DFT results

According to r²SCAN+rVV10 with HSE06 band edges, P-4m2 Ga2AsP(100) [zincblende (110)] on Pnma MoO3(100) has a barrier height for holes going from the film to the substrate of 2.94 eV and a barrier height for electrons going from the substrate to the film of 1.50 eV.
At the r²SCAN with HSE06 band edges level, crystalline TaW deposited on hafnium oxide, with 7 interfacial O atoms per nm² (remark: a learned potential made the glass; doubtful) shows a p-type Schottky barrier of 3.684 eV.